compound; symmetry; theory; reflectance at a wavelength of 450 nm [%]; reflectance at a wavelength of 550 nm [%]; reflectance at a wavelength of 633 nm [%]; reflectance at a wavelength of 650 nm [%]
Sc2GaAl2; Amm2; r2SCAN; 49; 51; 53; 53